Computed values

trigonal TaWSeTe₃ (P3m1, #156) by PBE+D3(BJ) → volume 24 Å³/atom
hexagonal Al₃Ni₂Y (P6/mmm, #191), -4.5% biaxial strain in the (11-20) plane by GGA-PBEsol → volume 15 Å³/atom